DFT results

We ran DFT (LDA) on Y3PbC (Pm-3m) (+1.6% biaxial strain in the (110) plane, other dimensions held) and found that its N(E) within ~0.2 eV of EF is 0.498 states/eV per atom.
When PdCo2Pt5Ni2 (P2/m) (-2% uniaxial strain along [100]) is calculated with PET-OMat-S (machine-learned potential), the energy difference ΔE with respect to the unstrained lattice is 4.151 meV atom⁻¹ and the σ_uniaxial (tensile > 0) is -4.841 GPa.